Simulation summary

With r2SCAN ΔSCF on r2SCAN+rVV10 geometries, we obtain for a C atom (in CH3In; bonded to 3 H and In) of reacted InMe3 (split into CH3In (on Co and Si), CH3 (on Co and Si) and CH3 (on Si)) on pristine CoSi<sub>2</sub>(111) terminated by a complete Si–Co–Si triple layer (at a coverage of 0.91/nm²) (remark: its lab check passed, but had no case like this; other products may be lower) a core-level C 1s binding energy (from the Fermi level, calibrated to one measured line) of 283.55 eV.
Calculations on a C atom (in C12H29N3Ta; bonded to 2 H, N and C; one of 4 alike) of the adsorbed product of the step O-H* + Ta(NtBu)(NEt2)3 → O-Ta(NtBu)(NEt2)2* + HNEt2 on a-InGaZnO<sub>4</sub> functionalized with OH at 6.9 groups/nm² (at a coverage of 0.86/nm²) with PBEsol ΔSCF on r2SCAN+rVV10 geometries (remark: its lab check passed, but had no case like this; one small patch, and a learned potential made the glass; the surface is metastable, as it has a lower form; the product may have lower forms) yield a core-level C 1s binding energy (from the vacuum level of the adsorbate-free surface, calibrated to one measured line) of 290.20 eV.
With PBEsol ΔSCF on r2SCAN+rVV10 geometries, we obtain for a C atom (in C2H6In; bonded to 3 H and In; one of 2 alike) of reacted InMe3 (split into C2H6In (on O) and CH3 (on Ge)) on germanium (100) surface (2×1) whose dimers each carry one hydrogen atom and one OH group, with all the groups on the same side of the row (at a coverage of 0.78/nm²) (remark: its lab check passed, but had no case like this; other products may be lower) a core-level C 1s binding energy (from the vacuum level of the adsorbate-free surface, calibrated to one measured line) of 288.54 eV.
Calculations on a C atom (in C11H19O2; bonded to O and 2 C; one of 2 alike) of reacted 2,2,6,6-tetramethyl-3,5-heptanedione (enol) (split into C11H19O2 (on Hf) and H (on O)) on hydroxylated monoclinic HfO<sub>2</sub>(-111) surface (2.3 terminal OH/nm², 2.3 bridging OH/nm²) (at a coverage of 0.57/nm²) with HSE06 ΔSCF on r2SCAN+rVV10 geometries (remark: its lab check passed, but had no case like this; other products may be lower) yield a core-level C 1s binding energy (from the vacuum level of the adsorbate-free surface, calibrated to one measured line) of 292.12 eV.
With RPBE ΔSCF on r2SCAN+rVV10 geometries, we obtain for a C atom (bonded to 2 H and 2 C) of intact adsorbed EtCOOH on (2×2) phase of fcc-site O on Ir(111) at 1/4 ML coverage (at a coverage of 0.98/nm²) (remark: its lab check passed, but had no case like this; at best metastable, as a reacted form is lower; the hole is probably overscreened in this small cell) a core-level C 1s binding energy (from the Fermi level, calibrated to one measured line) of 285.46 eV.
Calculations on a C atom (in C3H9Si; bonded to 3 H and Si, and to Cu of the surface) of reacted SiMe3Cl (split into C3H9Si (on Cu and O) and Cl (on Cu)) on clean Cu<sub>2</sub>O(111) (at a coverage of 0.81/nm²) with PBEsol ΔSCF on r2SCAN+rVV10 geometries (remark: its lab check passed, but had no case like this; another termination may be more stable; the surface is metastable, as it has a lower form; includes a rearrangement of the slab; other products may be lower) yield a core-level C 1s binding energy (from the vacuum level of the adsorbate-free surface, calibrated to one measured line) of 289.68 eV.
With PBEsol ΔSCF on r2SCAN+rVV10 geometries, we obtain for a C atom (bonded to 2 H and 2 C; one of 2 alike) of intact adsorbed Ru(EtCp)2 on hydroxylated monoclinic ZrO2(-111), with 4.5 bridging OH per nm² (coverage 0.75 per nm²) (remark: its lab check passed, but had no case like this) a core-level C 1s binding energy (from the vacuum level of the adsorbate-free surface, calibrated to one measured line) of 289.92 eV.
With PBEsol ΔSCF on r2SCAN+rVV10 geometries, we obtain for a C atom (in a molecule with no bond to the surface; bonded to H, 2 C and Ru; C-C 1.44 to 1.52 Å, C-Ru 2.15 Å; one of 4 alike) of intact adsorbed (benzene)(1,3-cyclohexadiene)ruthenium on a-Al<sub>2</sub>O<sub>3</sub> functionalized with OH at 7.2 groups/nm² (at a coverage of 0.90/nm²) (remark: its lab check passed, but had no case like this; one small patch, and a learned potential made the glass; the surface is metastable, as it has a lower form) a core-level C 1s binding energy (from the vacuum level of the adsorbate-free surface, calibrated to one measured line) of 288.75 eV.
Calculations on a C atom (bonded to 2 H, O and C; one of 3 alike) of intact adsorbed (3-aminopropyl)triethoxysilane on dried amorphous SiO<sub>2</sub> surface with strained, exposed Si and a free OH density of 1.4 nm⁻² (at a coverage of 0.69/nm²) with HSE06 ΔSCF on r2SCAN+rVV10 geometries (remark: its lab check passed, but had no case like this; one small patch, and a learned potential made the glass; the surface is metastable, as it has a lower form) yield a core-level C 1s binding energy (from the vacuum level of the adsorbate-free surface, calibrated to one measured line) of 292.68 eV.
Calculations on a C atom (bonded to 2 H, C and Ru, and to W of the surface) of intact adsorbed RuCpEt(CO)2 on bare W(110) (coverage 0.88 per nm²) with RPBE ΔSCF on r2SCAN+rVV10 geometries (remark: its lab check passed, but had no case like this) yield a core-level C 1s binding energy (from the Fermi level, calibrated to one measured line) of 284.08 eV.
Calculations on a C atom (bonded to 3 H and N; C-N 1.45 Å; one of 4 alike) of intact adsorbed Hf(NMe2)4 on hydroxylated wurtzite ZnO(0001), with 5.6 bridging OH per nm² (coverage 0.92 per nm²) with PBEsol ΔSCF on r2SCAN+rVV10 geometries (remark: its lab check passed, but had no case like this; the slab has an unscreened polarization field; the slab's own field lowers the top's lines by roughly 0.2 eV against the substrate's; a bond of the surface opens) yield a core-level C 1s binding energy (from the vacuum level of the adsorbate-free surface, calibrated to one measured line) of 288.34 eV.
Calculations on a C atom (bonded to 3 H and C; one of 9 alike) of intact adsorbed Ta(NtBu)(NEt2)3 on pristine β-Si<sub>3</sub>N<sub>4</sub>(0001) (at a coverage of 0.67/nm²) with HSE06 ΔSCF on r2SCAN+rVV10 geometries (remark: its lab check passed, but had no case like this; the surface is metastable, as it has a lower form) yield a core-level C 1s binding energy (from the vacuum level of the adsorbate-free surface, calibrated to one measured line) of 290.69 eV.